DFT results

At the DFT (r2SCAN) level, ZnPt9Nb2 [P4/mmm] shows a unscreened plasma energy of free electrons of 2.18 eV, a sunlight absorbed by an opaque piece of 39 %, a daylight through a 10 nm film of 10 %, a width of hyperbolic range of 0.00 eV and a mean interband ε2 from 800 to 2500 nm of 39.

According to r²SCAN+rVV10, Sn4As3 [R-3m] has a unscreened plasma energy of free electrons of 5.18 eV, a least unscreened plasma energy over polarisations of 3.87 eV, a lowest plasmon of 15.72 eV, a plasmonic quality −ε1/ε2 at 633 nm of 0.41, a sunlight absorbed by an opaque piece of 28 % and a daylight through a 10 nm film of 8 %.